Computed values

r2SCAN meta-GGA predicts that an O atom (of a hydroxyl; neighbours Ga at 1.84 Å (which has 4 O), Zn at 2.00 Å (5 O); H at 1.001 Å; 1.0 Å from the defect) at interstitial H (charge -1; as a hydroxyl; nearest metals Ga at 2.2 Å, In at 2.5 Å, Zn at 2.6 Å, Ga at 2.7 Å and Ga at 2.8 Å) in a-InGaZnO4 cooled at a rate of 3 × 10¹² K/s (remark: such values missed their lab check; a learned potential made the glass; it may ionize in a larger cell; metals trap two of the electrons, and in HSE06 such forms are almost never as stable as charge +1; includes a lasting rearrangement of the glass) has a ¹⁷O quadrupolar coupling constant C_Q of 5.97 MHz and a quadrupole asymmetry parameter η of 0.51.